| Formula | Space group | Case | Theory | Magnetic moment of Os in the lowest-energy state [Bohr magnetons] | Relaxation volume Ω_rel of the lowest-energy state [Å^3] | Closest Os-B contact in the lowest-energy structure [Å] | Closest Os-Zr contact in the lowest-energy structure [Å] |
|---|---|---|---|---|---|---|---|
| zirconium diboride | P6/mmm, No. 191 | Osᵢ diffusion | r2SCAN meta-GGA | 0 | 30.1 | 2.04 | 2.64 |